Compound	Space group	Case	Functional	Remark	Result
NH-bridged dimer F-Si(O)-NH-Si-H (strain = +1%)	-	-	VASP (PBE, initial state)	-	Si 2p shift of the right atom 0.13 eV
ZnBeAlF7	P21/m	-	DFT (r2SCAN)	-	energy of formation -3.34 eV/atom
Ge3 O14 Si1 Y4	No. 166	-	DFT (r2SCAN)	-	binding energy of a hydrogen-like donor 23.73 meV; orbital radius of a hydrogen-like donor 17.9 Å; static permittivity that screens a point charge 16.8
TiNbSi3Sb	Pmmn	-	DFT (r2SCAN)	-	density 5.93 g/cm³; energy above competing phases 36 meV/atom; cohesive energy 5.11 eV/atom; states at Fermi level 0.23 per eV per atom
tuite (Ca$_3$(PO$_4$)$_2$)	-	-	DFT (r2SCAN)	-	electronic permittivity by r2SCAN 3.03
O6 S1 Y2	No. 121	-	GW (G0W0 from r²SCAN)	-	calculated band gap 7.95 eV
Cu on Pd(100) (substrate temperature 300 K, deposition rate 0.01 ML/s)	-	-	DFT (PBE)	-	descent barrier 0.503 eV
Al4 Ba1 N1 Na1 O6	No. 186	-	DFT (r2SCAN)	-	volume 12.4 Å³/atom
Li1 O4 Sc1 Si1	No. 62	-	DFT (r2SCAN)	-	net moment 0.00 μB/atom
sodium strontium tantalum oxide (NaSr$_3$TaO$_6$)	No. 167	-	DFT (r2SCAN)	-	volume 14.6 Å³/atom
sodium nickel phosphide (NaNiP)	No. 129	(0 0 1) surface plane, non-spin-polarized	r²SCAN+rVV10	-	work function 2.00 eV
(111) facet of Cu (400 °C, 100 Pa)	-	-	VASP (RPBE)	counted from water less hydrogen	energy of adsorbed O 1.02 eV